DFT results

- La2Ni4GaSi3 (P-4m2): MACE-MPA-0 (machine-learned potential) (remark: without LO-TO splitting) ω_max(Γ) 285 cm^-1
- VNO2F6 (Cmmm): r2SCAN+D3(BJ) (remark: doubtful) average electron effective mass 7.82 m0
- Cu2CdTiSe4 (Pmm2): r2SCANh (remark: doubtful: it includes the strain energy of another functional's geometry) total-energy difference E − E(ordered I-42m) 41.10 meV/atom
- A15 Ta3Au (Pm-3n), under biaxial strain of -3% in the (111) plane: r2SCAN electronic density of states near the Fermi level (within about 0.2 eV) 1.232 states/eV per atom, mean in-plane stress σ∥ (positive = tensile) -7.188 GPa
- Bi3ScS3Te3 (Pm): r2SCAN+rVV10 E_form -0.8 eV/atom
- TaW2 (P63/mmc): PBEsol electronic density of states near the Fermi level (within about 0.4 eV) 0.819 states/eV per atom, G_VRH 81.46 GPa, isotropic Young's modulus in the Voigt–Reuss–Hill (VRH) scheme 222.0 GPa, elastic stiffness coefficient c11 404.6 GPa, elastic stiffness coefficient c12 199.7 GPa, elastic stiffness coefficient c13 213.8 GPa
- Ru2Si (Fm-3m): HSE06 electronic density of states near the Fermi level (within about 0.2 eV) 0.800 states/eV per atom, average band velocity magnitude at EF 6.602 10⁵ m/s
- C8H12Cl4N4O2V2 (P-1), at 1 GPa: SCAN+rVV10 magnetic moment per atom 0.1 μ_B/atom
- ordered Hf0.25Zr0.75Si2 (P-1): PET-MAD-S 1.6 (machine-learned potential) G_VRH 93.64 GPa, isotropic Young's modulus in the Voigt–Reuss–Hill (VRH) scheme 224.7 GPa, maximum phonon frequency at Γ (simulation cell) 445.2 cm^-1, total-energy difference E − E(ordered Cm) 0.044 meV/atom, Poisson's ratio νH in the Hill approximation 0.200, polycrystalline longitudinal sound velocity 6.646 km s⁻¹
- NaLaTi2O6 (sodium lanthanum titanate) (P4/mmm): AM05 theoretical bandgap energy 1.9 eV
- SrTaNO2 (Ima2), under biaxial strain of -3% in the (001) plane: SevenNet-l3i5 (machine-learned potential) volume 13 Å3/atom
- LaCrCl2F4 (I4/mmm), collinear AFM, moments changing sign from one (110) plane to the next: r2SCAN maximum spin magnetic moment on a single atom 2.538 Bohr magnetons, E − E(FM start) -1.10 meV per Cr atom
- KTlZn2P2 (P-3m1): PBEsol average electron effective mass 0.32 m0
- beta-plumbous oxide (Pbcm), [001] axis strained by +1.6%, remaining dimensions unchanged: r2SCAN+D3(BJ) average electron effective mass 0.35 m0
- Sr2Ca2MgCdP4 (Cm), +2% uniaxial strain along [100]: r2SCAN theoretical bandgap energy 1.5 eV
- Mg3Ag2P2S (P4/mmm), at 4 GPa: r2SCAN theoretical bandgap energy 0.0 eV
- In3N2Sb (P31m): PET-OMAD-S (machine-learned potential) volume 21 Å3/atom
- Heusler FeCo2Ga: PBEsol+SOC electronic density of states near the Fermi level (within about 0.2 eV) 0.301 states/eV per atom, maximum spin magnetic moment on a single atom 2.717 Bohr magnetons, largest single-atom μ_orb (magnitude) 0.051 Bohr magnetons
- Sr2Ca2SiGe (Imma), +3% biaxial strain in the (001) plane: GLLB-SC average electron effective mass 0.36 m0
- RhPdIn2 (P4/mmm), started as P4/mmm (form 1): r2SCAN-L E_form -0.5 eV/atom
- LaLuO3 (lanthanum lutetium oxide) (R-3c): PBEsol direction-averaged hole mass mh (harmonic mean) 0.918 m0
- MnSe2 (manganese diselenide) (P-3m1): PBEsol+DMFT highest long-lived on-site d-electron moment in the paramagnetic (PM) phase 2.981 Bohr magnetons, max. instantaneous d moment 3.252 Bohr magnetons
- Fe8Mn3Pt2Ni3 (Amm2): PBEsol (remark: doubtful) magnetic moment per atom 1.2 μ_B/atom
- Fe5CoNi4 (Cmmm): PBEsol magnetic moment per atom 1.7 μ_B/atom